Computed values

## reaction Rh(cod)(Cp)* + O* → Rh(cyclo[CH2CH2CHCHCH2CHCHCH])(Cp)* + OH* on Rh(211) precovered with 7.9 O per nm², 1.78 nm² cell, cod: 1,5-cyclooctadiene
rev-vdW-DF2 results
remark: this method missed its lab check on clean surfaces' barriers; the surface itself rearranges; the layer rearranges into a higher form than its reference, and a lower one may exist; an adsorbate's ring lies on the surface, and has nearly left its metal; the barrier may be too high, as the path starts above the reactants' lowest state
activation barrier with respect to the separately adsorbed reactants: 1.07 eV

## reaction MoF$_{6}$* + Zn* → MoF$_{5}$* + ZnF* on Mo(110) precovered with 14.3 Zn per nm², 1.12 nm² cell
RPBE//rev-vdW-DF2 results
remark: the barrier may be too low, as DFT didn't follow the whole path; DFT didn't follow the whole path
activation barrier with respect to the separately adsorbed reactants: 0.56 eV